## rock salt GaN with Hf on 18.8% of the cation sites and compensating vacancies on 6.25% of the cation sites, stress-free, one quasi-random Ga36Hf9N48 cell
r2SCAN+rVV10 results
average effective coordination number of Ga: 5.3
mean Ga bond length: 2.091 Å
average effective coordination number of Hf: 5.8
mean Hf bond length: 2.170 Å
average effective coordination number of N: 5.2
mean N bond length: 2.112 Å

## (Ga, Ta) co-doped monoclinic ZrO2 (P21/c) with 3.12% Ga and 3.12% Ta on the cation sites, cell and ions relaxed to zero stress, single Zr30GaTaO64 SQS cell
r2SCAN+rVV10 results
average effective coordination number of Ga: 5.7
mean Ga bond length: 2.025 Å
average effective coordination number of Zr: 6.7
mean Zr bond length: 2.139 Å
average effective coordination number of Ta: 6.5
mean Ta bond length: 2.041 Å

## Ca/Ta co-doped zinc-blende GaN (33.3% Ca and 16.7% Ta, as fractions of cation sites), cell and ions relaxed to zero stress, single Ga24Ca16Ta8N48 SQS cell
r2SCAN+rVV10 results
average effective coordination number of Ga: 3.7
mean Ga bond length: 1.965 Å
average effective coordination number of Ta: 3.8
mean Ta bond length: 1.940 Å
average effective coordination number of Ca: 3.9
mean Ca bond length: 2.303 Å

## wurtzite GaN doped with 4.17% In on the cation sites, cell and ions relaxed to zero stress, single Ga46In2N48 SQS cell
r2SCAN+rVV10 results
average effective coordination number of Ga: 4.0
mean Ga bond length: 1.946 Å
average effective coordination number of In: 4.0
mean In bond length: 2.110 Å
average effective coordination number of N: 4.0
mean N bond length: 1.950 Å

## Ca/Si co-doped zinc-blende GaN (16.7% Ca and 16.7% Si, as fractions of cation sites), cell and ions relaxed to zero stress, single Ga32Ca8Si8N48 SQS cell
r2SCAN+rVV10 results
average effective coordination number of Ga: 3.8
mean Ga bond length: 1.950 Å
average effective coordination number of Si: 3.9
mean Si bond length: 1.777 Å
average effective coordination number of Ca: 4.0
mean Ca bond length: 2.238 Å

## zinc blende GaN with Gd on 16.7% of the cation sites, stress-free, one quasi-random Ga40Gd8N48 cell
r2SCAN+rVV10 results
average effective coordination number of Ga: 4.0
mean Ga bond length: 1.961 Å
average effective coordination number of Gd: 4.0
mean Gd bond length: 2.237 Å
average effective coordination number of N: 3.7
mean N bond length: 1.980 Å

## wurtzite GaN doped with Ti (18.8% of cation sites), charge-compensated by cation vacancies (6.25% of cation sites), cell and ions relaxed to zero stress, single Ga36Ti9N48 SQS cell
r2SCAN+rVV10 results
average effective coordination number of Ga: 4.0
mean Ga bond length: 1.943 Å
average effective coordination number of Ti: 3.8
mean Ti bond length: 1.912 Å
average effective coordination number of N: 3.7
mean N bond length: 1.936 Å

## wurtzite GaN with Ca on 8.33% of the cation sites and Zr on 8.33% of the cation sites, stress-free, one quasi-random Ga40Ca4Zr4N48 cell
r2SCAN+rVV10 results
average effective coordination number of Ga: 3.9
mean Ga bond length: 1.954 Å
average effective coordination number of Ca: 4.0
mean Ca bond length: 2.266 Å
average effective coordination number of Zr: 4.1
mean Zr bond length: 2.075 Å

## Hf0.5Zr0.5O2 in the tetragonal P42/nmc structure with Ga replacing 6.25% of the cations, charge-balanced by vacancies on 1.56% of the O sites, lattice-matched to the polar phase's (001) plane under +1% biaxial strain, own minimum-energy orientation, cation disorder from a single Hf15Zr15Ga2O63 SQS
r2SCAN+rVV10 results
remark: the tetragonal cell is distorted, and is tetragonal only on average; the atoms moved further after the cell was relaxed, which leaves some stress
average effective coordination number of Ga: 4.2
mean Ga bond length: 1.894 Å
average effective coordination number of Hf: 6.2
mean Hf bond length: 2.114 Å
average effective coordination number of Zr: 6.3
mean Zr bond length: 2.140 Å

## sphalerite-type GaN with Gd occupying 8.33% of the cation sublattice, cell and ions relaxed to zero stress, single Ga44Gd4N48 SQS cell
r2SCAN+rVV10 results
average effective coordination number of Ga: 4.0
mean Ga bond length: 1.953 Å
average effective coordination number of Gd: 4.0
mean Gd bond length: 2.226 Å
average effective coordination number of N: 3.9
mean N bond length: 1.961 Å

## Ga,Ta-codoped polar orthorhombic Hf0.5Zr0.5O2 (Pca2₁) with 6.25% Ga and 6.25% Ta on the cation sites, cell and ions relaxed to zero stress, single Hf14Zr14Ga2Ta2O64 SQS cell
r2SCAN+rVV10 results
average effective coordination number of Ga: 5.6
mean Ga bond length: 2.017 Å
average effective coordination number of Hf: 6.7
mean Hf bond length: 2.125 Å
average effective coordination number of Zr: 6.7
mean Zr bond length: 2.140 Å

## wurtzite GaN with 16.7% Ca and 16.7% Ge on the cation sublattice, cell and ions relaxed to zero stress, single Ga32Ca8Ge8N48 SQS cell
r2SCAN+rVV10 results
average effective coordination number of Ga: 3.9
mean Ga bond length: 1.950 Å
average effective coordination number of Ca: 4.0
mean Ca bond length: 2.261 Å
average effective coordination number of Ge: 3.9
mean Ge bond length: 1.880 Å

## wurtzite GaN doped with 4.17% B on the cation sites, (0001) film, equibiaxial strain -1%, one SQS realization, cell contents Ga46B2N48
r2SCAN+rVV10 results
average effective coordination number of Ga: 4.0
mean Ga bond length: 1.931 Å
average effective coordination number of B: 4.0
mean B bond length: 1.647 Å
average effective coordination number of N: 3.8
mean N bond length: 1.906 Å

## zinc-blende GaN with charge-compensating vacancies on 2.08% of the cation sublattice and 2.08% of the N sublattice, relaxed lattice, Ga47N47 simulation cell
r2SCAN+rVV10 results
average effective coordination number of Ga: 3.9
mean Ga bond length: 1.941 Å
average effective coordination number of N: 3.9
mean N bond length: 1.941 Å

## wurtzite GaN doped with 4.17% Nd on the cation sites, cell and ions relaxed to zero stress, single Ga46Nd2N48 SQS cell
r2SCAN+rVV10 results
average effective coordination number of Ga: 4.0
mean Ga bond length: 1.949 Å
average effective coordination number of Nd: 4.0
mean Nd bond length: 2.270 Å
average effective coordination number of N: 3.9
mean N bond length: 1.952 Å

## Zn/Ta co-doped zinc-blende GaN (8.33% Zn and 4.17% Ta, as fractions of cation sites), cell and ions relaxed to zero stress, single Ga42Zn4Ta2N48 SQS cell
r2SCAN+rVV10 results
average effective coordination number of Ga: 3.9
mean Ga bond length: 1.944 Å
average effective coordination number of Ta: 4.0
mean Ta bond length: 1.944 Å
average effective coordination number of Zn: 3.9
mean Zn bond length: 2.016 Å

## tetragonal (P42/nmc) Hf0.5Zr0.5O2 with Ga on 12.5% of the cation sites and compensating vacancies on 3.12% of the O sites, clamped to the polar phase's (001) plane at 0% biaxial strain, in its own lowest orientation, one quasi-random Hf14Zr14Ga4O62 cell
r2SCAN+rVV10 results
remark: the tetragonal cell is distorted, and is tetragonal only on average
average effective coordination number of Ga: 4.2
mean Ga bond length: 1.896 Å
average effective coordination number of Hf: 6.4
mean Hf bond length: 2.123 Å
average effective coordination number of Zr: 6.6
mean Zr bond length: 2.148 Å

## wurtzite GaN doped with 16.7% Y on the cation sites, (0001) film, equibiaxial strain +2%, one SQS realization, cell contents Ga40Y8N48
r2SCAN+rVV10 results
average effective coordination number of Ga: 4.0
mean Ga bond length: 1.976 Å
average effective coordination number of Y: 4.1
mean Y bond length: 2.237 Å
average effective coordination number of N: 3.8
mean N bond length: 1.996 Å

## GaN in the sodium chloride structure with Be occupying 4.17% of the cation positions and O occupying 4.17% of the anion positions, cell and ions relaxed to zero stress, single Ga46Be2N46O2 SQS cell
r2SCAN+rVV10 results
average effective coordination number of Ga: 5.9
mean Ga bond length: 2.099 Å
average effective coordination number of Be: 3.0
mean Be bond length: 1.719 Å
average effective coordination number of N: 5.7
mean N bond length: 2.079 Å

## wurtzite GaN with 16.7% Sr and 16.7% Ge on the cation sublattice, cell and ions relaxed to zero stress, single Ga32Sr8Ge8N48 SQS cell
r2SCAN+rVV10 results
average effective coordination number of Ga: 3.8
mean Ga bond length: 1.955 Å
average effective coordination number of Sr: 4.2
mean Sr bond length: 2.410 Å
average effective coordination number of Ge: 3.8
mean Ge bond length: 1.884 Å

## wurtzite GaN in which Zn replaces 4.17% of the cations and O replaces 4.17% of the anions, cell and ions relaxed to zero stress, single Ga46Zn2N46O2 SQS cell
r2SCAN+rVV10 results
average effective coordination number of Ga: 4.0
mean Ga bond length: 1.942 Å
average effective coordination number of Zn: 3.8
mean Zn bond length: 2.005 Å
average effective coordination number of N: 4.0
mean N bond length: 1.942 Å

## P21/c Hf0.5Zr0.5O2 co-doped with 3.12% Ga on the cation sublattice and 1.56% F on the anion sublattice, cell and ions relaxed to zero stress, single Zr16Hf15GaO63F SQS cell
r2SCAN+rVV10 results
average effective coordination number of Ga: 5.4
mean Ga bond length: 1.995 Å
average effective coordination number of Hf: 6.7
mean Hf bond length: 2.126 Å
average effective coordination number of Zr: 6.7
mean Zr bond length: 2.138 Å

## wurtzite GaN with 8.33% Zn and 8.33% Ti on the cation sublattice, cell and ions relaxed to zero stress, single Ga40Zn4Ti4N48 SQS cell
r2SCAN+rVV10 results
average effective coordination number of Ga: 4.0
mean Ga bond length: 1.944 Å
average effective coordination number of Zn: 4.0
mean Zn bond length: 2.022 Å
average effective coordination number of Ti: 4.0
mean Ti bond length: 1.927 Å

## Ca/Ta co-doped zinc-blende GaN (25% Ca and 12.5% Ta, as fractions of cation sites), cell and ions relaxed to zero stress, single Ga30Ca12Ta6N48 SQS cell
r2SCAN+rVV10 results
average effective coordination number of Ga: 3.8
mean Ga bond length: 1.959 Å
average effective coordination number of Ta: 3.8
mean Ta bond length: 1.946 Å
average effective coordination number of Ca: 3.9
mean Ca bond length: 2.295 Å

## layered hexagonal (held flat) Al0.83Sc0.17N with Ga on 50% of the cation sites, stress-free, one quasi-random Ga24Al16Sc8N48 cell
r2SCAN+rVV10 results
average effective coordination number of Ga: 4.1
mean Ga bond length: 1.982 Å
average effective coordination number of Al: 4.3
mean Al bond length: 1.957 Å
average effective coordination number of Sc: 4.7
mean Sc bond length: 2.107 Å

## oxygen-doped wurtzite GaN (6.25% of the anion sites) with 2.08% compensating cation vacancies, relaxed lattice, Ga47N45O3 simulation cell
r2SCAN+rVV10 results
average effective coordination number of Ga: 4.0
mean Ga bond length: 1.939 Å
average effective coordination number of N: 4.0
mean N bond length: 1.941 Å
average effective coordination number of O: 3.0
mean O bond length: 1.897 Å

## Er-doped layered hexagonal GaN (50% of cation sites, layers held flat), cell and ions relaxed to zero stress, single Ga24Er24N48 SQS cell
r2SCAN+rVV10 results
average effective coordination number of Ga: 3.6
mean Ga bond length: 1.995 Å
average effective coordination number of Er: 4.7
mean Er bond length: 2.270 Å
average effective coordination number of N: 3.7
mean N bond length: 2.103 Å

## sphalerite-type GaN with Sc occupying 50% of the cation sublattice, cell and ions relaxed to zero stress, single Ga24Sc24N48 SQS cell
r2SCAN+rVV10 results
average effective coordination number of Ga: 4.0
mean Ga bond length: 1.972 Å
average effective coordination number of Sc: 4.0
mean Sc bond length: 2.081 Å
average effective coordination number of N: 3.9
mean N bond length: 2.019 Å

## GaN with dual cation substitution by Mg (12.5%) and Hf (12.5%) in the layered-hexagonal (h-BN-type) phase, layers held planar, cell and ions relaxed to zero stress, single Ga36Mg6Hf6N48 SQS cell
r2SCAN+rVV10 results
average effective coordination number of Ga: 3.8
mean Ga bond length: 1.969 Å
average effective coordination number of Hf: 4.5
mean Hf bond length: 2.084 Å
average effective coordination number of Mg: 4.3
mean Mg bond length: 2.101 Å

## Ca/Si co-doped zinc-blende GaN (25% Ca and 25% Si, as fractions of cation sites), cell and ions relaxed to zero stress, single Ga24Ca12Si12N48 SQS cell
r2SCAN+rVV10 results
average effective coordination number of Ga: 3.7
mean Ga bond length: 1.950 Å
average effective coordination number of Si: 3.8
mean Si bond length: 1.770 Å
average effective coordination number of Ca: 3.9
mean Ca bond length: 2.251 Å

## wurtzite GaN doped with 41.7% La on the cation sites, cell and ions relaxed to zero stress, single Ga28La20N48 SQS cell
r2SCAN+rVV10 results
average effective coordination number of Ga: 3.8
mean Ga bond length: 1.979 Å
average effective coordination number of La: 4.0
mean La bond length: 2.387 Å
average effective coordination number of N: 3.0
mean N bond length: 2.042 Å

## Lu-substituted Ga0.75Sc0.25N in the rocksalt structure (Lu cation-site fraction 4.17%), cell and ions relaxed to zero stress, single Ga34Sc12Lu2N48 SQS cell
r2SCAN+rVV10 results
average effective coordination number of Ga: 5.9
mean Ga bond length: 2.133 Å
average effective coordination number of Sc: 5.9
mean Sc bond length: 2.196 Å
average effective coordination number of Lu: 6.0
mean Lu bond length: 2.238 Å